Computed values

According to DFT-HSE06, an O vacancy with added NH near the a-HfO₂/a-In₂O₃ interface (in the amorphous HfO₂, 1.0 Å away from interface 1) (remark: one site in one model; a metastable level; the passivant doesn't stay bonded at the defect; the defect moves or rebonds away from this site; a nearby site is lower; a lower state of another sort isn't counted; includes a wider rearrangement of the stack; its depth differs with its charge; this method missed its lab check) has a trap energy E_T − E_V for the +5/+4 transition, with respect to the a-In₂O₃ valence band of 1.94 eV and a trap energy E_T − E_V for the +4/+3 transition, with respect to the a-In₂O₃ valence band of 1.86 eV.